1. Sc₄Mg₅ (I4/mmm): r2SCAN (remark: doubtful: the average over energy may be far from the value at the Fermi level itself, and can even change the other way) density of states within about 0.4 eV of the Fermi level 0.914 states/eV per atom
2. ScYSe₂ (R3̄m): AM05 density of states within about 0.4 eV of the Fermi level 0.572 states/eV per atom
3. NiGe2 (Fm-3m): LAK density of states within about 0.4 eV of the Fermi level 0.340 states/eV per atom
4. Sc6PtBi2 (P31m), neutral Sc interstitial, 27-atom cell: r2SCAN+SOC density of states within about 0.4 eV of the Fermi level 0.887 states/eV per atom
5. Al₃AuSc₂ (P6₃/mmc): HSE06 density of states within about 0.4 eV of the Fermi level 0.598 states/eV per atom
6. Mo₆TaNb₂ (C2/m): HISS density of states within about 0.4 eV of the Fermi level 0.413 states/eV per atom
7. MoNbTa₂Te₈ (Imm2), P atom occupying a Te lattice site (P_Te) (site 4 of 4), 3.12% P substitution: rVV10 (remark: doubtful: the cells may differ in a second way, such as a distortion that only some of them made, so their differences needn't come from the stated change) density of states within about 0.4 eV of the Fermi level 0.655 states/eV per atom
8. NiMnRh₄Se₁₂ (P1̄): PBEsol density of states within about 0.4 eV of the Fermi level 0.425 states/eV per atom, spin polarisation near the Fermi level -14.36 %, largest spin moment on one atom 1.194 μB, energy of mixing from Rh2NiSe6 and Rh2MnSe6 in the C2/m structure -2.310 meV/atom
9. Cu₃AsS₂Se₂ (Fmm2), Sn atom occupying an As lattice site (Sn_As), site fraction 1/4: r2SCAN+D3(BJ) density of states within about 0.4 eV of the Fermi level 0.330 states/eV per atom
10. 1T-HfTe2 (P-3m1), Sb substituting for Hf, 1 in 9: N12 (remark: doubtful) density of states within about 0.4 eV of the Fermi level 0.278 states/eV per atom
11. Cu₇PdPt₄ (P3̄m1): r2SCAN density of states within about 0.4 eV of the Fermi level 0.396 states/eV per atom
12. AlTiSr₂O₆ (Fm3̄m), Y atom occupying a Sr lattice site (Y_Sr), site fraction 1/8: PBEsol density of states within about 0.4 eV of the Fermi level 0.392 states/eV per atom